Relaxed structures from a DFT study of an In vacancy near the interface of Al2O3 on In-terminated InP(001)

They can include metastable forms and reference structures, such as a clean host or a free molecule. Learned potentials proposed many of the starting structures, and made any amorphous part.

A periodic cell (Al116H4In111O196P96, charge -3), relaxed in HSE06:
523
Lattice="11.8136 11.8136 0 -11.8136 11.8136 0 0.3338 0.4991 31.6408" pbc="T T T"
In -5.382 5.73 0.031
In -5.388 17.532 0.026
O -3.935 10.814 0.109
O 7.878 10.818 0.111
In -11.304 11.938 0.1
In 0.495 11.929 0.113
In -2.836 3.078 0.174
In -0.338 6.338 0.19
In -2.838 14.888 0.184
In -0.333 18.136 0.188
In 2.75 3.332 0.259
In 2.744 15.143 0.262
In -5.728 11.843 0.455
In 6.078 11.836 0.451
In -2.891 9.229 0.945
In 8.921 9.224 0.933
In -8.873 9.098 0.999
In 2.934 9.098 0.996
P 4.519 4.749 1.574
P 4.517 16.567 1.577
P -1.528 4.663 1.709
P -4.394 13.587 1.723
P 7.415 13.589 1.714
P -1.52 16.471 1.714
P 1.544 1.712 1.83
P -4.501 7.487 1.795
P 7.32 7.479 1.787
P 1.534 13.532 1.832
P 1.358 7.429 1.851
P -1.18 10.774 1.893
P 10.638 10.768 1.885
P 1.364 19.239 1.851
P -7.26 10.632 2.052
P 4.544 10.639 2.052
In 0.012 3.205 3.199
In 3.057 6.079 3.234
In 8.966 12.123 3.23
In -0.012 14.992 3.235
In -5.914 15.083 3.182
In 5.897 15.085 3.173
In 3.058 17.894 3.249
In -2.961 6.107 3.29
In -2.845 12.125 3.271
In -2.97 17.893 3.289
In 0.053 20.921 3.348
In -5.818 9.016 3.418
In 5.971 8.987 3.381
In 0.048 9.114 3.358
In 2.956 12.144 3.41
In -8.824 12.15 3.408
P 1.541 4.627 4.696
P -1.466 7.599 4.741
P -4.308 10.579 4.729
P 7.496 10.57 4.697
P 1.539 16.438 4.699
P -1.449 19.391 4.732
P -1.443 1.781 4.759
P -4.436 4.648 4.754
P -7.389 7.591 4.793
P 4.42 7.586 4.79
P -10.252 10.562 4.806
P 1.537 10.578 4.817
P -7.263 13.582 4.765
P -1.448 13.592 4.796
P 4.525 13.597 4.757
P -4.42 16.438 4.761
In 0.041 0.258 6.208
In -2.929 3.216 6.244
In 3.022 3.198 6.223
In 0.074 6.147 6.177
In 5.939 6.107 6.235
In 8.921 9.08 6.217
In 5.983 12.04 6.186
In 0.053 17.912 6.207
In -5.855 6.154 6.264
In -8.783 9.116 6.305
In 2.983 9.097 6.278
In -2.803 9.181 6.299
In -0.065 11.981 6.301
In -5.722 12.131 6.282
In -3.015 14.926 6.33
In 2.974 14.992 6.252
P 1.537 1.711 7.687
P 4.478 4.65 7.722
P -1.42 4.687 7.681
P 1.496 7.619 7.713
P 7.428 7.615 7.683
P -4.381 7.662 7.681
P -7.269 10.59 7.694
P 4.498 10.589 7.692
P 10.39 10.571 7.682
P 1.489 13.521 7.689
P 7.431 13.516 7.702
P -1.424 16.452 7.682
P 4.464 16.478 7.702
P 1.516 19.416 7.692
P -1.61 10.744 7.853
P -4.201 13.345 7.877
In 0.055 3.197 9.147
In -2.893 6.201 9.145
In -0.059 9.188 9.066
In -5.769 14.909 9.069
In -2.893 17.928 9.146
In 2.995 6.14 9.152
In 5.952 9.088 9.159
In 8.917 12.04 9.167
In -8.765 12.05 9.155
In 2.962 12.051 9.155
In -0.044 14.912 9.243
In 5.946 15.009 9.17
In 2.998 17.952 9.182
In 0.045 20.898 9.162
In -5.761 9.185 9.254
P -4.192 10.724 10.467
P -1.589 13.35 10.469
P -1.412 1.705 10.638
P -4.369 4.691 10.615
P 1.508 4.684 10.639
P -7.309 7.609 10.62
P 4.487 7.596 10.639
P -1.426 7.651 10.641
P -10.295 10.579 10.62
P 1.471 10.582 10.618
P 7.437 10.56 10.641
P -7.303 13.529 10.628
P 4.461 13.532 10.631
P -4.368 16.456 10.614
P 1.492 16.484 10.62
P -1.423 19.416 10.641
In 3.013 3.188 12.05
In 2.938 9.078 12.022
In -2.995 9.162 12.019
In -5.737 11.99 11.986
In -0.05 12.127 12.04
In -2.801 14.936 11.986
In -2.887 3.222 12.071
In 6.001 6.114 12.095
In -5.83 6.163 12.126
In 0.028 6.171 12.108
In 8.907 9.063 12.102
In 11.869 12.035 12.131
In 5.967 12.075 12.081
In 2.965 15.023 12.081
In 0.048 17.936 12.139
In 2.986 20.872 12.051
P -7.337 10.556 13.445
P 4.451 10.539 13.459
P -4.351 13.573 13.515
P 7.456 13.575 13.549
P 1.509 1.774 13.572
P 4.484 4.647 13.562
P -1.417 4.653 13.61
P -4.31 7.596 13.622
P 1.513 7.641 13.609
P 7.485 7.575 13.628
P 10.349 10.548 13.599
P -1.474 10.555 13.567
P 1.487 13.575 13.567
P -1.434 16.446 13.602
P 4.483 16.463 13.566
P 1.517 19.45 13.612
In -5.837 9.164 14.925
In 5.971 9.157 14.934
In -8.769 12.048 14.879
In 3.012 12.056 14.883
In 2.999 6.11 15.006
In -2.912 12.098 14.997
In 8.904 12.096 15.035
In -5.851 14.965 15.011
In 5.937 14.986 15.047
In 3.001 17.924 15.022
In 0.028 3.195 15.128
In -2.87 6.084 15.135
In -0.069 9.057 15.059
In 0.022 15.006 15.121
In -2.858 17.874 15.136
In -0.043 20.845 15.093
P 4.595 7.577 16.424
P 1.394 10.74 16.367
P -4.549 10.767 16.443
P 7.263 10.758 16.448
P -7.174 13.289 16.432
P 4.635 13.276 16.436
P 4.6 19.397 16.424
P 1.406 22.559 16.364
P 1.559 4.692 16.571
P -1.43 13.464 16.611
P 10.391 13.467 16.618
P -4.397 16.385 16.614
P 7.422 16.387 16.62
P 1.56 16.499 16.573
P -1.325 7.456 16.708
P -1.325 19.261 16.716
In 2.94 9.101 17.418
In 2.95 20.919 17.425
In -3.024 9.109 17.502
In 8.795 9.102 17.509
In -8.776 14.741 17.633
In 3.035 14.736 17.638
In -5.509 6.426 17.942
In 6.308 6.422 17.941
In 0.302 0.451 18.14
In 0.287 12.274 18.135
In -2.998 14.783 18.123
In 8.813 14.784 18.129
In 0.442 6.158 18.416
O 1.487 7.927 18.367
In -5.778 12.151 18.42
In 6.03 12.154 18.43
In 0.467 17.963 18.422
O 1.488 19.745 18.365
O -4.525 8.088 18.588
O 7.283 8.092 18.587
O 1.491 2.028 18.77
O 1.492 13.838 18.775
O -4.068 13.207 19.138
O 7.747 13.205 19.139
O -7.411 15.11 19.158
O 4.402 15.109 19.16
H -2.235 4.002 19.287
O -9.127 10.112 19.302
O 2.69 10.106 19.3
O -3.195 10.204 19.343
O 8.619 10.204 19.343
H -2.249 15.819 19.288
O 3.348 5.965 19.677
Al 1.313 8.98 19.743
O 3.34 17.776 19.681
Al 1.312 20.794 19.744
O -6.188 10.223 19.815
O 5.629 10.233 19.813
O -7.496 12.469 19.757
O 4.312 12.47 19.76
O 0.655 4.588 19.891
Al -4.686 9.272 19.902
Al 7.127 9.274 19.903
O 0.657 16.399 19.899
Al 4.565 4.8 19.998
O -0.383 9.342 20.018
Al 4.561 16.613 19.999
O -5.776 17.619 19.954
O 6.032 17.62 19.953
O -0.385 21.155 20.017
O -0.319 11.787 20.06
O 11.497 11.786 20.061
Al 1.091 2.915 20.225
Al 1.092 14.725 20.23
Al -1.731 10.632 20.31
Al 10.083 10.632 20.311
Al -7.841 10.819 20.314
Al 3.969 10.819 20.313
O -0.129 6.932 20.622
O -0.122 18.747 20.627
Al -7.464 14.025 20.735
Al 4.347 14.025 20.738
Al -3.886 13.22 20.944
Al 7.93 13.22 20.947
O -0.425 2.452 21.015
O -0.427 14.266 21.016
Al 3.043 6.778 21.145
O 2.237 8.304 21.105
O -5.595 13.982 21.126
O 6.218 13.979 21.125
Al 3.041 18.593 21.149
O 2.24 20.12 21.105
O 2.558 2.915 21.225
O 2.559 14.728 21.229
O -2.32 12.247 21.326
O 9.495 12.247 21.325
Al 0.392 5.482 21.377
O -4.686 8.207 21.374
O 7.127 8.209 21.374
Al 0.393 17.295 21.384
Al -5.654 6.692 21.522
Al 6.16 6.692 21.522
Al -0.87 8.324 21.5
Al -0.869 20.137 21.501
O -2.274 9.522 21.595
O -7.1 15.81 21.588
O 4.714 15.809 21.589
O -2.274 21.337 21.596
O -3.314 14.856 21.699
O 8.501 14.855 21.696
Al -0.469 12.582 21.764
Al 11.347 12.583 21.763
O -8.662 10.634 21.983
O 3.15 10.633 21.982
Al -1.587 3.236 22.136
O 2.057 5.623 22.128
O 4.5 6.884 22.136
O -4.541 11.953 22.14
O 7.274 11.952 22.14
Al -1.589 15.049 22.137
Al -5.153 15.47 22.122
Al 6.658 15.47 22.121
O 2.058 17.438 22.134
O 4.5 18.697 22.137
O -7.572 12.971 22.341
O 4.242 12.968 22.344
O -0.936 4.873 22.395
O -0.938 16.686 22.398
O -10.611 12.7 22.545
O 1.202 12.7 22.545
O -4.936 17.237 22.547
O 6.879 17.236 22.545
Al 3.021 4.057 22.585
O -1.984 7.373 22.637
Al 2.129 9.239 22.622
Al 3.02 15.87 22.589
O -1.984 19.187 22.636
Al 2.13 21.054 22.623
Al -3.377 8.55 22.669
O 0.312 9.03 22.69
Al -3.377 20.364 22.67
O 0.312 20.846 22.689
Al -5.896 12.875 22.805
Al 5.918 12.873 22.806
Al -2.894 11.507 22.998
Al 8.922 11.507 22.998
Al -8.994 12.122 22.989
Al 2.818 12.12 22.991
O -0.996 11.444 23.184
O 10.819 11.445 23.184
O -0.884 2.306 23.469
O -0.885 14.117 23.469
Al -1.615 6.004 23.647
O -5.353 14.473 23.57
O 6.462 14.472 23.568
Al -1.617 17.819 23.649
O 1.572 3.703 23.767
O 2.854 8.087 23.783
O -3.309 9.967 23.843
O 8.506 9.968 23.844
O 1.57 15.516 23.768
O 2.854 19.9 23.783
O 4.101 4.733 23.871
O 4.101 16.546 23.872
Al 0.975 2.021 23.95
Al 3.781 6.546 23.97
O -4.246 7.694 24.02
O 7.569 7.696 24.021
Al -0.078 10.207 23.973
Al 0.975 13.833 23.951
Al 3.779 18.359 23.97
Al -0.077 22.022 23.973
Al -4.636 6.005 24.242
O 1.752 10.313 24.23
O -3.028 12.904 24.157
O 8.788 12.905 24.157
Al -4.641 17.821 24.245
O 1.751 22.126 24.232
O -2.936 5.186 24.451
O -9.069 13.019 24.542
O 2.743 13.02 24.542
O -2.938 17.002 24.453
O -0.147 6.338 24.602
O -5.708 12.234 24.583
O 6.108 12.234 24.583
O -0.148 18.152 24.602
Al -4.53 13.533 24.789
Al 7.285 13.534 24.789
Al 1.136 5.085 24.866
O 5.272 6.839 24.861
Al 1.134 16.898 24.866
O 5.269 18.649 24.863
Al -1.583 13.459 25.117
Al 10.232 13.46 25.117
Al 2.361 8.953 25.244
Al 2.361 20.766 25.245
Al -3.677 8.952 25.281
Al 8.137 8.953 25.283
O 0.204 1.414 25.416
O 2.567 5.939 25.382
O -0.854 9.562 25.413
O 0.203 13.228 25.417
Al -6.832 16.359 25.391
Al 4.982 16.365 25.392
O -5.092 16.568 25.415
O 6.724 16.569 25.415
O 2.566 17.752 25.381
O -0.854 21.376 25.413
O -5.491 9.565 25.586
O 6.324 9.567 25.588
O -2.406 7.586 25.758
O -2.406 19.401 25.76
Al -3.358 4.13 25.912
Al -0.493 7.756 25.876
Al -3.36 15.944 25.912
Al -0.493 19.57 25.877
O -1.656 3.326 25.997
O -1.657 15.139 25.996
Al -6.442 8.161 26.054
Al 5.373 8.163 26.055
Al -5.769 11.244 26.063
Al 6.045 11.246 26.064
Al -8.167 13.201 26.063
Al 3.646 13.205 26.063
O -7.255 14.773 26.132
O 4.559 14.776 26.131
O -4.034 14.304 26.229
O 7.781 14.304 26.229
O 1.206 8.305 26.376
O 3.691 8.743 26.358
O 1.205 20.119 26.377
O 3.69 20.554 26.359
O 0.998 4.277 26.452
O -2.125 12.282 26.503
O 9.689 12.283 26.504
O 0.996 16.091 26.453
O -7.279 11.817 26.742
O 4.535 11.82 26.742
O -3.258 9.726 26.881
O 8.557 9.727 26.883
Al -1.579 10.521 26.885
Al 10.235 10.521 26.885
Al 0.713 0.975 27.003
O 4.459 5.321 27.009
Al 0.712 12.789 27.004
O 4.458 17.137 27.01
Al 2.578 5.084 27.143
Al 2.577 16.898 27.142
O -0.754 6.538 27.211
Al -2.519 6.649 27.244
O -5.289 7.454 27.248
O 6.526 7.454 27.247
O 0.215 11.174 27.247
O -0.755 18.351 27.211
Al -2.519 18.462 27.244
O 0.215 22.989 27.248
Al -0.436 3.593 27.255
O -9.46 13.246 27.309
O 2.353 13.247 27.309
Al -0.438 15.405 27.255
O -3.213 5.059 27.446
O -4.913 12.088 27.414
O 6.9 12.09 27.415
O -3.214 16.872 27.447
Al -3.427 13.11 27.601
Al 8.386 13.112 27.601
Al 2.564 8.085 27.747
Al 2.564 19.897 27.748
Al -7.042 15.456 27.893
Al 4.77 15.457 27.893
O -0.31 1.994 28.049
O -0.311 13.807 28.049
O 1.892 6.426 28.108
O 1.892 18.239 28.108
Al -4.183 8.872 28.244
Al 7.634 8.872 28.246
Al 5.521 6.327 28.269
Al 5.519 18.142 28.271
O 3.034 3.79 28.36
O -1.028 9.433 28.419
O 3.034 15.605 28.36
O -1.026 21.246 28.418
O 4.123 7.545 28.535
Al -6.453 12.17 28.545
Al 5.359 12.174 28.544
O 4.122 19.358 28.537
Al 0.242 6.137 28.576
O -5.755 9.681 28.617
O 6.062 9.68 28.62
O -6.963 13.887 28.626
O 4.85 13.89 28.628
O -5.697 16.443 28.642
O 6.116 16.444 28.641
Al 0.242 17.949 28.574
O -3.001 7.486 28.659
O -3.311 14.505 28.743
O 8.501 14.506 28.745
O -2.999 19.3 28.66
O -0.158 4.431 28.828
O 1.974 9.528 28.849
Al 0.382 10.372 28.781
O -0.16 16.244 28.828
O 1.974 21.341 28.849
Al 0.383 22.185 28.781
Al -8.781 13.736 28.944
Al 3.03 13.739 28.945
Al -3.971 16.079 28.924
Al 7.841 16.081 28.923
O -2.623 12.154 29.057
O 9.191 12.155 29.057
O -8.149 11.943 29.331
O 3.665 11.944 29.331
Al -1.16 13.041 29.438
Al 10.655 13.04 29.436
Al -6.666 8.552 29.565
Al 5.147 8.552 29.565
Al -1.834 8.417 29.677
O -3.361 9.563 29.732
O 8.456 9.563 29.736
Al -1.828 20.227 29.677
O -0.365 7.118 29.824
O -0.363 18.929 29.823
O -5.734 7.087 29.941
O 6.08 7.086 29.939
O -0.038 11.71 29.913
O -0.038 23.522 29.914
Al -8.811 10.502 29.968
Al 3.002 10.505 29.967
Al -3.79 11.221 29.999
Al 8.024 11.221 29.998
O -5.389 12.034 30.032
O 6.425 12.035 30.031
O 1.7 2.139 30.133
O 1.702 13.958 30.136
Al 0.552 3.494 30.193
Al 0.55 15.307 30.195
O -3.728 4.836 30.631
O -3.727 16.648 30.632
O -0.935 2.503 30.726
O -7.668 9.368 30.706
O 4.146 9.37 30.705
O -0.937 14.318 30.728
H -7.591 14.856 30.841
H 4.227 14.866 30.846
O 1.273 4.733 31.205
O 1.271 16.553 31.203
O -1.47 8.467 31.424
O -9.71 10.836 31.428
O 2.103 10.84 31.427
O -1.461 20.28 31.423
